Computed values

1. OH-terminated α-quartz SiO2(0001) (geminal silanols, 9.7 OH/nm²), etch step (*O)2SiF2 + HCl(g) + NH3(g) → (*O)SiClF2 + *OH + NH3(g) (HCl breaking the Si-O back bond, with NH3 as the proton's relay), 1.44 nm² cell: rev-vdW-DF2//r2SCAN+rVV10 (remark: not checked against measurements; a better way to the gas may need less) desorption energy of the gas-phase product 0.54 eV